Computed values

Task: estimate the r²SCAN result for N substituting for O next to Na substituting for Mg in magnesia (charge +3, C1 symmetry, local vibrational mode: the highest of 3) (remark: its lab check passed, but had no case like this).
Answer: harmonic ¹⁴N → ¹⁵N isotope shift for the defect N atom -19.1 1/cm

Task: estimate the HSE06+D3(BJ)//r2SCAN+rVV10 result for Pt4 cluster adsorbed on clean alpha-Al₂O₃(0001) (putative global minimum, unreacted with the surface) (remark: the same calculation in r2SCAN+rVV10 missed its lab check; the flat form isn't level).
Answer: energy gain per atom on clustering of isolated adatoms (positive if clustering is favourable) 1.49 eV, Eb/n relative to isolated gas-phase atoms (positive = bound) 3.73 eV and dissociation energy into adsorbed 2-atom and 2-atom clusters 2.96 eV

Task: estimate the r²SCAN result for an O atom (bonded to 4 In; 2.65 Å from the defect) at an O vacancy holding one H (charge -1; as H on metal; the missing O was bonded to 4 In; nearest metals Ga at 1.7 Å, In at 1.7 Å, In at 1.8 Å, In at 3.2 Å and Zn at 3.6 Å) in amorphous 4:1:1 indium-gallium-zinc oxide (remark: not checked against measurements; a learned potential made the glass; it may ionize in a larger cell; metals trap two of the electrons, and in HSE06 such forms are almost never as stable as charge +1; without the cell's charged background, about 0.2 eV higher per unit of positive charge; with the core hole its sign may differ).
Answer: O 1s BE shift (initial state only) vs. mean O BE of the defect-free film -0.05 eV and initial-state chemical shift of the O 1s XPS binding energy from the same atom's defect-free value 0.12 eV

Q: What does r²SCAN give for an interstitial H atom next to an interstitial H atom in h-boron nitride in P6₃/mmc, No. 194 (at the measured lattice, charge 0, nearly C2h symmetry)?
A: The H–H bond length at the defect is 0.733 Å and the net μ_spin is 0 μB.

Q: What does r2SCAN+rVV10 give for tetrakis(dimethylamido)hafnium adsorbed on a full inhibitor layer of butanethiol (bound by BuSH → C4H9S* + ½ H2; 5.6 per nm²), less one molecule per cell, on bare TiN(100) (1.78 nm² cell) (remark: not checked against measurements; its electronic state is in doubt; the reference layer relaxed to a lower form)?
A: The energy of molecular adsorption, with negative values meaning bound is -0.63 eV.

Task: estimate the ωB97M-V/SMD//B3LYP-D4 with 12 explicit outer waters result for the monoanion [TaOCl(OH)₃(H₂O)]⁻ in water solution (singlet with an octahedral ligand arrangement).
Answer: net intrinsic atomic orbital charge of the outer-sphere water molecules -0.16 e

Q: What does r²SCAN give for a Zn atom (bonded to 4 O at 1.90 to 2.07 Å) in amorphous InGaZnO4 of low density (4.75 g/cm³) (defect-free, quenched sample 8) (remark: such values missed their lab check; a learned potential made the glass)?
A: The QCC C_Q for Zn-67 is 21.3 MHz and the asymmetry parameter η of the electric field gradient tensor is 0.88.

Q: What does HSE06+rVV10 on r2SCAN+rVV10 geometries give for one Li atom on free-standing graphene with a divacancy whose 4 rim atoms are replaced by O (remark: the same calculation in r2SCAN+rVV10 missed its lab check)?
A: The binding energy at the most stable site, relative to the free atom (positive = bound) is 2.79 eV and the energy relative to an adatom on the pristine sheet at its deepest site is -1.47 eV.

Q: What does r2SCAN+rVV10 give for a surface O atom (bonded to H and Si, and to Mo of the adsorbate; donating an H bond to O; 0.2 Å above the adsorbate-free surface's top heavy atom) beside intact adsorbed MoOCl4 on α-quartz SiO2(0001) with 9.7 geminal silanols per nm² (coverage 0.70 per nm²)?
A: The O-H bond distance is 0.98 Å, the O-Si bond distance is 1.66 Å, the O–Mo(ads) bond length is 2.47 Å and the length of the hydrogen bond donated to oxygen, measured between H and the acceptor is 1.92 Å.

Task: estimate the ωB97M-V//ωB97X-D3(BJ) result for gaseous MnS (name: manganese monosulfide) (remark: spin-contaminated).
Answer: energy change of the cation on relaxation from the neutral geometry -0.08 eV

Q: What does CCSD(T)//PBE0-D3(BJ) give for the gas-phase reaction AgCl(NMe3) → AgCl + NMe3 (remark: not checked against measurements)?
A: The BDE_298 is 144.3 kJ mol⁻¹.

Q: What does r2SCAN+rVV10 give for rutile TiO₂ codoped with 1 Er_Ti and 1 Ta_Ti per 8 f.u. (minimum-energy configuration among those examined, no residual stress, sp. gr. Cm, rutile parent-cell axes (a ≤ b)) (remark: this method missed its lab check; the cell is polar, so this may be a frozen ferroelectric's response; undoped rutile TiO2 comes out much too soft)?
A: The frequency of the soft mode polarized along a is 26 1/cm, the polar soft-mode frequency ωSM along b is 26 1/cm, the soft-mode frequency along the c axis is 87 1/cm, the ratio of the soft-mode dielectric strength to the ionic permittivity along a is 0.39, the soft-mode fraction of the ionic dielectric tensor component ε_ion,bb is 0.39 and the soft-mode dielectric strength normalised to the sum over all polar phonons (E ∥ c) is 0.42.

Task: estimate the RPBE//rev-vdW-DF2 result for the splitting of adsorbed O₂ into 2 adsorbed oxygen atoms on the ruthenium (0001) surface carrying 2.9 C₂H₅ species per square nanometer (in-plane cell area 1.02 nm²) (remark: the layer rearranges into a higher form than its reference, and a lower one may exist; the search may have missed a lower arrangement of the layer; any barrier to entering the layer is left out; no saddle, as the path falls straight to the products).
Answer: E_max of the proposed path vs. gas-phase reactant -1.09 eV

Q: What does HSE give for La substituting for Ti in tetragonal barium titanium oxide in P4mm, No. 99 (chemical potentials referenced to the elemental phases) (remark: the perfect host is probably unstable at 0 K; a hybrid suits this metal reservoir poorly; not checked against measurements)?
A: The ΔHf (EF = E_VBM + Eg/2) is 2.50 eV, the favoured charge state with the Fermi energy at the middle of the band gap is -1 e, the energy of formation for net charge 0 with the electron chemical potential at the VBM is 3.83 eV and the energy of formation for net charge -1 with the electron chemical potential at the VBM is 4.18 eV.

Q: What does rev-vdW-DF2 give for Se-site O₂ substitutional in a freestanding trigonal-prismatic (2H) MoSe₂ monolayer (remark: a lower bound, as the guest's own compounds aren't counted; not checked against measurements)?
A: The energy of formation when neutral, molybdenum-rich, taking oxygen from O₂ gas is -2.61 eV and the energy of formation when neutral, selenium-rich, taking oxygen from O₂ gas is -1.69 eV.

Q: What does HSE06 on r2SCAN geometries give for a Zn atom (neighbours O at 1.93, 1.97, 2.01 and 2.02 Å; nearest metal In at 3.05 Å; 2.17 Å from the defect) at interstitial H (charge +1; as a hydroxyl; nearest metals Zn at 2.2 Å, Ga at 2.5 Å, In at 2.7 Å, In at 2.7 Å and In at 2.7 Å) in amorphous 5:1:3 indium-gallium-zinc oxide (remark: such values missed their lab check; a learned potential made the glass; the structure isn't a minimum in HSE06)?
A: The QCC C_Q for Zn-67 is -19.1 MHz and the asymmetry parameter η of the electric field gradient tensor is 0.38.

Task: estimate the r²SCAN result for an interstitial C atom in monoclinic hafnium dioxide (μ_tot(q = 0) = 0 μB, μ_tot(q = -1) = 1 μB, q = -1 in a metastable atomic configuration) (remark: one charge is never the lowest (negative U); this method missed its lab check).
Answer: (0/1-) charge transition level above the VBM 3.59 eV and (0/1-) charge transition level below the CBM 1.00 eV

Q: What does r²SCAN give for an O atom (bonded to 3 In; 2.71 Å from the defect) at interstitial H (charge -1; as a hydroxyl; nearest metals In at 2.7 Å, In at 2.7 Å, In at 2.8 Å, In at 3.0 Å and In at 3.1 Å) in In₂O₃ with an amorphous structure (remark: such values missed their lab check; a learned potential made the glass; it may ionize in a larger cell; metals trap two of the electrons, and in HSE06 such forms are almost never as stable as charge +1)?
A: The ¹⁷O QCC (C_Q) is 4.42 MHz and the asymmetry parameter η of the electric field gradient tensor is 0.67.

Q: What does HSE06 ΔSCF on r2SCAN geometries give for an In atom (neighbours O at 2.13, 2.13, 2.20, 2.23 and 2.34 Å; H at 1.84 Å; nearest metal Ga at 3.03 Å; 1.84 Å from the defect) at interstitial H (charge -1; as H on metal; nearest metals In at 1.8 Å, Ga at 2.1 Å, Ga at 3.1 Å, Ga at 3.4 Å and Ga at 3.7 Å) in amorphous InGaO_x (In/Ga = 1/2) (remark: not checked against measurements; a learned potential made the glass; usually not the lowest form at this charge; without the cell's charged background, about 0.2 eV higher per unit of positive charge)?
A: The In 3d XPS binding energy shift vs. the mean over In atoms in the defect-free film is -0.74 eV.

Task: estimate the r²SCAN result for P on Si's site next to a vacancy of N in β-Si3N4 in P63/m (in its lowest form at each charge) (remark: not checked against measurements).
Answer: V_rel (q = -3, EF = VBM) 9.1 Å³ and relaxation volume at charge -3, Fermi level at the bottom of the conduction band 2.2 Å³

Task: estimate the RPBE result for the aluminum vacancy at the aluminum/scandium-terminated (211) face of Al₃Sc in the L12 structure (unreconstructed, termination with the lowest surface energy) (remark: the same calculation in r2SCAN missed its lab check on pure metals' adatoms).
Answer: Em∥, migration barrier in the [011̄] direction 1.07 eV and activation energy Q for [011̄] diffusion, formation plus migration, at exact stoichiometry and 300 °C 1.74 eV

Task: estimate the GGA-PBEsol result for polar orthorhombic (Pca21) ZrO2 with Gd on 6.25% of the cation sites and compensating vacancies on 1.56% of the O sites ((111) film at +2% biaxial strain, one quasi-random Zr30Gd2O63 cell) (remark: not checked against measurements).
Answer: one third of the trace of the static dielectric tensor at fixed strain 32.6, low-frequency dielectric constant along the growth direction at constant strain 31.5, average high-frequency dielectric constant ε∞ 5.42, clamped static relative permittivity along a (long axis) 24.1, static dielectric constant along b at fixed strain 32.9 and static dielectric constant along the polar c axis at fixed strain 40.9

Task: estimate the RPBE result for H at the Σ13 (510)[001] symmetric tilt grain boundary in bcc Mo (1.32 solute atoms per nm²) (remark: the same calculation in r2SCAN missed its lab check).
Answer: impurity segregation energy at its preferred segregation site, relative to its preferred site in bulk molybdenum (negative if bound) -0.94 eV

Q: What does r²SCAN give for C substituting for Zn in ordered inverse spinel dizinc stannate in P4₁22, No. 91 (substitutional site 4a, coordination number 6 with O ligands, mean bond length at the site 2.13 Å)?
A: The shortest C–O separation, defect charge +2 is 1.30 Å and the off-center displacement of C (charge state +2) is 0.99 Å.